First-principles data

With PBEsol at r²SCAN's lattice, we obtain for H_i in zircon (ZrSiO4) (charge +1, C1 symmetry, local vibrational mode: the 2nd highest of 4, a bend or wag of H across its bond to O) a ν_harm of 1220 cm-1. With PBEsol on r²SCAN+rVV10 geometries, we obtain for perovskite SrZrO3 with 1 Zn for Zr and 2 Nb for Zr in 8 formula units (lowest arrangement found, stress-free, space group P-1, pseudocubic axes a ≤ b ≤ c) (remark: not checked against measurements) an a-axis Born effective charge averaged over the Nb atoms of 7.23 e, a site-averaged b-axis Born effective charge of niobium of 6.85 e, an avg. Nb Born effective charge (BEC, cc component) of 6.83 e, an a-axis Born effective charge averaged over the Zr atoms of 6.03 e, a site-averaged b-axis Born effective charge of zirconium of 6.04 e and an avg. Zr Born effective charge (BEC, cc component) of 6.03 e.